Computed values

We ran r2SCAN-D4 on a saddle from the learned potential OrbMol-v2 on the exchange reaction MoH2Cl2(g) + SiH4(g) → MoH3Cl(g) + SiH3Cl(g) (remark: not checked against measurements; DFT didn't confirm this saddle) and found that its transition-state electronic energy relative to the separated reactants (triplet path) is 44.9 kJ/mol.
When the reaction Ni(CO)4 → Ni(CO)3* + CO* (dissociative adsorption) on uncovered Cu(111) surface (0.88 nm² supercell) is calculated with rev-vdW-DF2//r2SCAN+rVV10 (remark: r2SCAN+rVV10 missed its lab check on barriers), the activation barrier (from the adsorbed state) is 0.09 eV, the transition-state energy (relative to the separated reactants) is -0.55 eV, the reverse barrier is 0.26 eV and the overall barrier (largest rise from any state to a later one) is 0.09 eV.